Within PBEsol, the S_{C} defect in orthorhombic Sc₃CP [Cmcm] (1 out of 6) is found to have a ΔE_sub of -2.67 eV. Within r2SCAN, the Ag_{Cu} defect (site 1 of 2) in tetragonal NiCu₆Zn [P4/mmm] (1 out of 24) is found to have a ΔE_sub of 0.57 eV. The Na_{Ca} defect (14-fold site) in hexagonal Ca₅As₃ [P6₃/mcm] (1 out of 20) was studied in r2SCAN, where its ΔE_sub equals 0.66 eV. The Bi_{Hf} defect (next to 2 S, 1 Se and 3 Te) in monoclinic Hf₃S₂SeTe₃ [Cm] (1 out of 9) was studied in HSE06+D3(BJ) (remark: doubtful: it includes the strain energy of another functional's geometry), where its ΔE_sub equals 3.71 eV.